First-principles data

ScOI, sheet | PBEsol | VBM depth below vacuum 5.69 eV
AlWN2 (11-20) (space group P3m1), 4.5 Å thick | optB88-vdW (remark: doubtful: it includes the strain energy of another functional's geometry) | surface energy γ 2.01 J/m²
cubic cesium cadmium chloride (space group Pm-3m), neutral vacant Cs site, 35-atom cell, μ_i = μ_i(pure element) | PBEsol | defect formation enthalpy ΔH_f 5.49 eV
Cu3PtLa4 (space group Pmm2) | vdW-DF2 | D(E) averaged from about 0.4 eV below to about 0.4 eV above E_F 1.054 states/eV per atom
Cu3MgCa2As4 (space group C222), Co substituting for Cu (4-fold site), 1 in every 9 substituted | HISS | D(E) averaged from about 0.4 eV below to about 0.4 eV above E_F 0.075 states/eV per atom | spin polarization near the Fermi level -0.50 % | total magnetic moment per cell 1.986 μB | maximum local spin moment 1.899 μB
Pd2PtTe6 (space group P-3m1), I substituting for Te (site 2 of 3), 1 in every 24 substituted | HSE06 | D(E) averaged from about 0.4 eV below to about 0.4 eV above E_F 0.376 states/eV per atom
InMg7 (space group Fm-3m), Ga substituting for In, 1 in every 8 substituted | optB88-vdW (remark: doubtful) | D(E) averaged from about 0.4 eV below to about 0.4 eV above E_F 0.388 states/eV per atom
Ga2InP2Sb (010) (space group Imm2), 6.2 Å thick | r2SCAN+rVV10 | surface energy γ 0.83 J/m²
Sc3YSb3Te (space group Amm2) | r²SCAN | D(E) averaged from about 0.4 eV below to about 0.4 eV above E_F 0.333 states/eV per atom | enthalpy of mixing ΔH_mix from the Cmmm end members Sc4Sb3Te and Y4Sb3Te 12.04 meV per atom
AlIn2As3 (010) (space group Imm2), 12.6 Å thick | HSE06@PBE | calculated min. direct gap 1.500 eV
ScZnIn2 (space group Cmcm) | PBEsol | bulk modulus B 74 GPa
Bi2In2Sr2As (space group C2/m), neutral vacant In site, 28-atom cell, μ_i = μ_i(pure element) | r²SCAN | defect formation enthalpy ΔH_f 0.84 eV
Ir8V (space group I4/mmm) | MACE-MPA-0 (machine-learned potential) | bulk modulus B 395 GPa
HPbOI (space group C2/m), two-dimensional structure, 2 monolayers | r2SCAN+rVV10 | VBM depth below vacuum 5.98 eV
Ag5Se4 (001) (space group I4/m), 8.6 Å thick | PBEsol (remark: doubtful) | D(E) averaged from about 0.2 eV below to about 0.2 eV above E_F 0.376 states/eV per atom
Pd3Au2Al (space group Cmmm), Zn substituting for Pd (13-fold site), 16.7% Zn | vdW-DF3-opt1 | D(E) averaged from about 0.4 eV below to about 0.4 eV above E_F 0.297 states/eV per atom
Sc8CS4 (space group R-3m), neutral Ar interstitial, 26-atom cell | PBEsol | D(E) averaged from about 0.4 eV below to about 0.4 eV above E_F 0.521 states/eV per atom
TiInAg3Se4 (space group P-43m), neutral vacant Ag site, 36-atom cell, μ_i = μ_i(pure element) | PBEsol | defect formation enthalpy ΔH_f 0.95 eV
Zn2Sc (space group P-62m) | HSE06 | D(E) averaged from about 0.4 eV below to about 0.4 eV above E_F 0.381 states/eV per atom
LaNiN (space group P42/mmc), Pd substituting for Ni, 25% Pd | r2SCAN+rVV10 | D(E) averaged from about 0.4 eV below to about 0.4 eV above E_F 0.435 states/eV per atom
perovskite CrInO3 (100), 5.4 Å thick | HISS (remark: not the ground state) | maximum local spin moment 2.526 μB
Bi2VTi4 (space group I4/mcm) | r²SCAN | bulk modulus B 71 GPa
Sc2Co4MgZn (space group Amm2) | r²SCAN (remark: doubtful: the cells may be in different spin or electronic states, so their differences needn't come from the stated change) | D(E) averaged from about 0.4 eV below to about 0.4 eV above E_F 0.733 states/eV per atom | arithmetic mean of the Voigt and Reuss shear moduli 66.25 GPa | Hill-averaged Young's modulus 170.3 GPa | enthalpy of mixing ΔH_mix from the Cmcm end members ScCo2Zn and ScCo2Mg 44.78 meV per atom
Pd3IrNb4Si4 (space group Pm), neutral C interstitial, 24 atoms/cell | r²SCAN | maximum atomic displacement in the host lattice 0.157 Å